compound & space group & theory & remark & energy of formation [eV/atom] \\
\hline
CaPdAs$_2$ & No. 63 & HSE06 hybrid DFT & doubtful: it includes the strain energy of another functional's geometry & -0.8 \\
orthorhombic CrRuO4 & Cmmm, No. 65 & DFT (PBEsol) & - & -1.5 \\
Ti$_5$Ru$_6$Al & No. 71 & DFT (PBEsol) & - & -0.8 \\
NiAu2CuSn2 & Immm & r2SCAN meta-GGA & - & -0.1 \\